DFT results

Task: estimate the PBEsol ΔSCF on r²SCAN+rVV10 geometries result for a surface Al atom (bonded to H and 9 Al; level with the adsorbate-free surface's top heavy atom; one of 2 alike) beside the adsorbed product of the step H2 → H* + H* (H2 dissociates at a bond to H) on bare Al(111) slab (at a coverage of 0.91/nm²) (remark: its lab check passed, but had no case like this; the product may have lower forms).
Answer: core-level Al 2p3/2 binding energy (from the Fermi level, calibrated to one measured line) 72.79 eV and core-level Al 2p3/2 binding-energy shift (relative to the substrate's own line) 0.15 eV

Q: What does PBEsol ΔSCF on r²SCAN+rVV10 geometries give for a surface Al atom (bonded to F and 3 O, and to O of the adsorbate; 1.5 Å below the adsorbate-free surface's top heavy atom) beside intact adsorbed AlMe2(OiPr) on amorphous Al₂O₃ with 7.2 F atoms/nm² (at a coverage of 0.90/nm²) (remark: its lab check passed, but had no case like this; one small patch, and a learned potential made the glass; the surface is metastable, as it has a lower form; its calibration, in a metal, may not carry over; a bond of the surface opens)?
A: The core-level Al 2p3/2 binding energy (from the vacuum level of the adsorbate-free surface, calibrated to one measured line) is 81.27 eV.

Task: estimate the r²SCAN ΔSCF on r²SCAN+rVV10 geometries result for a surface Al atom (bonded to 3 N, and to Si of the adsorbate; 0.1 Å above the adsorbate-free surface's top heavy atom) beside the adsorbed product of the step Si2Cl6 → SiCl3* + SiCl3* (SiCl3 = trichlorosilyl) on bare AlN (101̄0) substrate (at a coverage of 1.08/nm²) (remark: its lab check passed, but had no case like this; its calibration, in a metal, may not carry over; the product may have lower forms).
Answer: core-level Al 2p3/2 binding energy (from the vacuum level of the adsorbate-free surface, calibrated to one measured line) 78.79 eV